Calculated properties

DD-RSH-CAM gives Bi at the Se position in wurtzite cadmium(II) selenide (remark: this method missed its lab check on levels) a zero-phonon line (ZPL) for hole capture at q = -1 of 1.35 eV, a relaxation energy for hole capture in charge state -1 of 0.35 eV, a mean phonon energy ħω for hole capture at q = -1 of 17 meV, a Huang–Rhys factor (lower bound) for hole capture in the -1 charge state of 20.0, a classical activation barrier to radiationless hole capture at a centre of charge -1 of 0.73 eV and an emission peak energy for radiative hole capture in charge state -1 of 1.01 eV.

HSE06 predicts that Au on Ti's site in rhombohedral BaTiO3 (space group R3m) has a zero-phonon line (ZPL) for hole capture at q = -2 of 2.24 eV, a relaxation energy for hole capture in charge state -2 of 1.06 eV, a mean phonon energy ħω for hole capture at q = -2 of 72 meV, a Huang–Rhys factor (lower bound) for hole capture in the -2 charge state of 14.8, a classical activation barrier to radiationless hole capture at a centre of charge -2 of 0.33 eV and an emission peak energy for radiative hole capture in charge state -2 of 1.18 eV.

r2SCAN with HSE06 band edges predicts that Sr at the Al position in ordered In<sub>0.5</sub>Al<sub>0.5</sub>P (space group P-4m2) (remark: this method missed its lab check on levels) has a ZPL position for electron capture by a center of charge 0 of 1.75 eV, an E<sub>rel</sub> (e⁻ capture at q = 0) of 0.29 eV, a mean phonon energy of the q → q − 1 electron-capture transition with q = 0 of 21 meV, a lower bound on the Huang–Rhys factor S for electron capture in charge state 0 of 13.9, a classical barrier height E<sub>b</sub> for radiationless electron capture at defect charge 0 of 1.86 eV and an emission FWHM at 300 K for electron capture in charge state 0 of 0.29 eV.

HSE06 gives Sb at the Zn position in ordered Mg<sub>0.125</sub>Zn<sub>0.875</sub>Se (space group F-43m) (ordered-alloy cell, site 4b, Se coordination number 4, mean interatomic distance to these Se atoms 2.47 Å) a zero-phonon line (ZPL) for hole capture at q = 0 of 1.97 eV, a relaxation energy for hole capture in charge state 0 of 0.59 eV, a mean phonon energy ħω for hole capture at q = 0 of 14 meV, a Huang–Rhys factor (lower bound) for hole capture in the 0 charge state of 40.7, a classical activation barrier to radiationless hole capture at a centre of charge 0 of 0.81 eV and an emission peak energy for radiative hole capture in charge state 0 of 1.38 eV.

r2SCAN+rVV10 with HSE06 band edges predicts that I at the Sb position in aluminium antimonide (space group F-43m) has a zero-phonon line (ZPL) for hole capture at q = 0 of 1.19 eV, a relaxation energy for hole capture in charge state 0 of 0.23 eV and a full width at half maximum of the emission band at 300 K for hole capture at charge 0 of 0.27 eV.

r2SCAN with HSE06 band edges gives Au in an interstitial position in ordered Hf<sub>0.5</sub>Zr<sub>0.5</sub>O<sub>2</sub> (space group Cmmm) (remark: a lower state may be missing; the carriers may be the host's own) a zero-phonon line (ZPL) for hole capture at q = -1 of 3.19 eV, a relaxation energy for hole capture in charge state -1 of 1.18 eV, a mean phonon energy ħω for hole capture at q = -1 of 49 meV, a classical activation barrier to radiationless hole capture at a centre of charge -1 of 0.86 eV and a full width at half maximum of the emission band at 300 K for hole capture at charge -1 of 0.66 eV.

HSE06 predicts that Au at the Sc position in ordered Sc<sub>0.125</sub>Al<sub>0.875</sub>N (space group Cm) (alloy with an ordered atomic arrangement) has a zero-phonon line (ZPL) for hole capture at q = -2 of 2.80 eV, a relaxation energy for hole capture in charge state -2 of 0.51 eV, a mean phonon energy ħω for hole capture at q = -2 of 81 meV, a Huang–Rhys factor (lower bound) for hole capture in the -2 charge state of 6.3, a classical activation barrier to radiationless hole capture at a centre of charge -2 of 2.60 eV and an emission peak energy for radiative hole capture in charge state -2 of 2.29 eV.

r2SCAN with HSE06 band edges gives Au at the Al position in ordered Ga<sub>0.25</sub>Al<sub>0.75</sub>P (space group P-43m) (alloy with an ordered atomic arrangement) a ZPL position for electron capture by a center of charge 0 of 1.27 eV, an E<sub>rel</sub> (e⁻ capture at q = 0) of 0.18 eV, a mean phonon energy of the q → q − 1 electron-capture transition with q = 0 of 35 meV, a lower bound on the Huang–Rhys factor S for electron capture in charge state 0 of 5.0, a classical barrier height E<sub>b</sub> for radiationless electron capture at defect charge 0 of 1.70 eV and an emission FWHM at 300 K for electron capture in charge state 0 of 0.24 eV.

r2SCAN with HSE06 band edges predicts that Ir at the Al position in YAG (yttrium aluminium garnet) (site 16a, first coordination shell 6 × O, average site–O distance 1.92 Å) has a ZPL position for electron capture by a center of charge +1 of 3.55 eV, an E<sub>rel</sub> (e⁻ capture at q = +1) of 0.90 eV, a mean phonon energy of the q → q − 1 electron-capture transition with q = +1 of 81 meV, a lower bound on the Huang–Rhys factor S for electron capture in charge state +1 of 11.0, a classical barrier height E<sub>b</sub> for radiationless electron capture at defect charge +1 of 1.96 eV and an emission FWHM at 300 K for electron capture in charge state +1 of 0.66 eV.

DD-RSH-CAM gives Nb on Ga's site in luzonite Ga3AlAs4 (space group P-43m) (an ordered alloy) a ZPL position for electron capture by a center of charge +1 of 1.49 eV, an E<sub>rel</sub> (e⁻ capture at q = +1) of 0.13 eV, a mean phonon energy of the q → q − 1 electron-capture transition with q = +1 of 30 meV, a lower bound on the Huang–Rhys factor S for electron capture in charge state +1 of 4.5, a classical barrier height E<sub>b</sub> for radiationless electron capture at defect charge +1 of 3.40 eV and a photoluminescence peak energy for radiative recombination of a conduction-band electron with the defect in charge state +1 of 1.35 eV.

DD-RSH-CAM predicts that Li at the Al position in ordered AlSb<sub>0.75</sub>As<sub>0.25</sub> (space group P-43m) (alloy with an ordered atomic arrangement) has a ZPL position for electron capture by a center of charge -1 of 0.93 eV, an E<sub>rel</sub> (e⁻ capture at q = -1) of 0.18 eV, a mean phonon energy of the q → q − 1 electron-capture transition with q = -1 of 32 meV, a lower bound on the Huang–Rhys factor S for electron capture in charge state -1 of 5.7, a classical barrier height E<sub>b</sub> for radiationless electron capture at defect charge -1 of 0.78 eV and a photoluminescence peak energy for radiative recombination of a conduction-band electron with the defect in charge state -1 of 0.75 eV.

DD-RSH-CAM predicts that K on Al's site in Ga3AlP4 (space group P-43m) (an ordered alloy) has a zero-phonon line (ZPL) for hole capture at q = -2 of 1.31 eV, a relaxation energy for hole capture in charge state -2 of 0.17 eV, a mean phonon energy ħω for hole capture at q = -2 of 30 meV, a Huang–Rhys factor (lower bound) for hole capture in the -2 charge state of 5.8, a classical activation barrier to radiationless hole capture at a centre of charge -2 of 1.88 eV and an emission peak energy for radiative hole capture in charge state -2 of 1.14 eV.

DD-RSH-CAM gives Bi at the Al position in ordered In<sub>0.25</sub>Al<sub>0.75</sub>As (space group P-43m) (alloy with an ordered atomic arrangement) a ZPL position for electron capture by a center of charge +1 of 1.23 eV, an E<sub>rel</sub> (e⁻ capture at q = +1) of 0.13 eV, a mean phonon energy of the q → q − 1 electron-capture transition with q = +1 of 33 meV, a lower bound on the Huang–Rhys factor S for electron capture in charge state +1 of 3.9, a classical barrier height E<sub>b</sub> for radiationless electron capture at defect charge +1 of 2.40 eV and a photoluminescence peak energy for radiative recombination of a conduction-band electron with the defect in charge state +1 of 1.11 eV.

r2SCAN+rVV10 with HSE06 band edges gives vanadium (V, which isn't a vacancy) on Cd's site in wurtzite CdS (space group P63mc) (remark: this method missed its lab check on levels) a zero-phonon line (ZPL) for hole capture at q = 0 of 1.92 eV, a relaxation energy for hole capture in charge state 0 of 0.37 eV, a mean phonon energy ħω for hole capture at q = 0 of 32 meV, a Huang–Rhys factor (lower bound) for hole capture in the 0 charge state of 11.3, a classical activation barrier to radiationless hole capture at a centre of charge 0 of 1.65 eV and a full width at half maximum of the emission band at 300 K for hole capture at charge 0 of 0.34 eV.

r2SCAN+rVV10 with HSE06 band edges predicts that Fe at the Pb position in clausthalite (lead monoselenide) (remark: this method missed its lab check on levels) has a ZPL position for electron capture by a center of charge +1 of 0.53 eV, an E<sub>rel</sub> (e⁻ capture at q = +1) of 0.22 eV, a mean phonon energy of the q → q − 1 electron-capture transition with q = +1 of 16 meV, a lower bound on the Huang–Rhys factor S for electron capture in charge state +1 of 14.1, a classical barrier height E<sub>b</sub> for radiationless electron capture at defect charge +1 of 0.11 eV and an emission FWHM at 300 K for electron capture in charge state +1 of 0.25 eV.

HSE06 predicts that Sb at the S position in ordered GeSe<sub>0.25</sub>S<sub>0.75</sub> (space group P-1) (chemically ordered alloy, 2i site, 3 Ge neighbors, mean bond length 2.44 Å) (remark: may be too deep; a charge may not be stable; not checked against measurements) has a ZPL position for electron capture by a center of charge 0 of 1.20 eV, an E<sub>rel</sub> (e⁻ capture at q = 0) of 0.25 eV, a mean phonon energy of the q → q − 1 electron-capture transition with q = 0 of 19 meV, a lower bound on the Huang–Rhys factor S for electron capture in charge state 0 of 13.2, a classical barrier height E<sub>b</sub> for radiationless electron capture at defect charge 0 of 0.92 eV and a photoluminescence peak energy for radiative recombination of a conduction-band electron with the defect in charge state 0 of 0.96 eV.

HSE06 predicts that Pt in an interstitial position in ordered Mg<sub>0.75</sub>Cd<sub>0.25</sub>Te (space group P-43m) (alloy with an ordered atomic arrangement) (remark: a lower state may be missing; this method missed its lab check on levels) has a ZPL position for electron capture by a center of charge +1 of 2.11 eV, an E<sub>rel</sub> (e⁻ capture at q = +1) of 0.40 eV, a mean phonon energy of the q → q − 1 electron-capture transition with q = +1 of 21 meV, a lower bound on the Huang–Rhys factor S for electron capture in charge state +1 of 19.1, a classical barrier height E<sub>b</sub> for radiationless electron capture at defect charge +1 of 1.82 eV and a photoluminescence peak energy for radiative recombination of a conduction-band electron with the defect in charge state +1 of 1.71 eV.

DD-RSH-CAM gives Ca at the Zr position in zircon-type ZrSiO<sub>4</sub> (remark: a charge may not be stable) a ZPL position for electron capture by a center of charge -1 of 6.02 eV, an E<sub>rel</sub> (e⁻ capture at q = -1) of 1.50 eV, a mean phonon energy of the q → q − 1 electron-capture transition with q = -1 of 81 meV, a lower bound on the Huang–Rhys factor S for electron capture in charge state -1 of 18.4, a classical barrier height E<sub>b</sub> for radiationless electron capture at defect charge -1 of 3.43 eV and a photoluminescence peak energy for radiative recombination of a conduction-band electron with the defect in charge state -1 of 4.53 eV.

r2SCAN+rVV10 with HSE06 band edges predicts that F at the As position in ordered AlSb<sub>0.5</sub>As<sub>0.5</sub> (space group P-4m2) (alloy with an ordered atomic arrangement) has a ZPL position for electron capture by a center of charge +2 of 0.80 eV, an E<sub>rel</sub> (e⁻ capture at q = +2) of 0.36 eV and a classical barrier height E<sub>b</sub> for radiationless electron capture at defect charge +2 of 0.13 eV.

DD-RSH-CAM predicts that Ru at the Zn position in ordered Mg<sub>0.5</sub>Zn<sub>0.5</sub>Se (space group P-4m2) (alloy with an ordered atomic arrangement) has a ZPL position for electron capture by a center of charge +1 of 2.70 eV, an E<sub>rel</sub> (e⁻ capture at q = +1) of 0.29 eV, a mean phonon energy of the q → q − 1 electron-capture transition with q = +1 of 31 meV, a lower bound on the Huang–Rhys factor S for electron capture in charge state +1 of 9.5, a classical barrier height E<sub>b</sub> for radiationless electron capture at defect charge +1 of 4.97 eV and a photoluminescence peak energy for radiative recombination of a conduction-band electron with the defect in charge state +1 of 2.41 eV.

DD-RSH-CAM predicts that Pb at the Hf position in 1T-hafnium(IV) sulfide (space group P-3m1) (remark: a lower state may be missing; a charge may not be stable) has a zero-phonon line (ZPL) for hole capture at q = -1 of 1.04 eV, a relaxation energy for hole capture in charge state -1 of 0.39 eV, a mean phonon energy ħω for hole capture at q = -1 of 32 meV, a Huang–Rhys factor (lower bound) for hole capture in the -1 charge state of 12.0, a classical activation barrier to radiationless hole capture at a centre of charge -1 of 0.28 eV and an emission peak energy for radiative hole capture in charge state -1 of 0.65 eV.

r2SCAN with HSE06 band edges + a polaron self-interaction correction predicts that Na at the Sr position in Aurivillius-phase strontium bismuth tantalum oxide (space group Cmc2<sub>1</sub>) (remark: a charge may not be stable; this method missed its lab check on levels) has a ZPL position for electron capture by a center of charge 0 of 3.00 eV, an E<sub>rel</sub> (e⁻ capture at q = 0) of 1.25 eV, a mean phonon energy of the q → q − 1 electron-capture transition with q = 0 of 52 meV, a lower bound on the Huang–Rhys factor S for electron capture in charge state 0 of 23.9, a classical barrier height E<sub>b</sub> for radiationless electron capture at defect charge 0 of 0.61 eV and an emission FWHM at 300 K for electron capture in charge state 0 of 0.69 eV.

DD-RSH-CAM gives vanadium at the Te position in α-tellurium(IV) oxide (remark: this method missed its lab check on levels) a ZPL position for electron capture by a center of charge 0 of 2.88 eV, an E<sub>rel</sub> (e⁻ capture at q = 0) of 1.64 eV, a mean phonon energy of the q → q − 1 electron-capture transition with q = 0 of 94 meV, a lower bound on the Huang–Rhys factor S for electron capture in charge state 0 of 17.4, a classical barrier height E<sub>b</sub> for radiationless electron capture at defect charge 0 of 0.24 eV and a photoluminescence peak energy for radiative recombination of a conduction-band electron with the defect in charge state 0 of 1.24 eV.